{"compound": "rutile TiO2 codoped with 1 Be_Ti and 2 F_O per 8 f.u.", "system": "single-domain Cm phase, lowest-energy configuration sampled, clamped at its stress-free lattice, 0 K, parent rutile axes ordered a ≤ b", "method": "DFT (LDA)", "remark": "the same calculation in r2SCAN+rVV10 missed its lab check; the cell is polar, so this may be a frozen ferroelectric's response; undoped rutile TiO2 comes out much too soft", "permittivity between fields of ±1 MV/cm (along c)": 83.1, "polarization induced by 1 MV/cm (along c) [μC/cm²]": 7.27, "energy density stored at 1 MV/cm (along c) [J/cm³]": 3.59}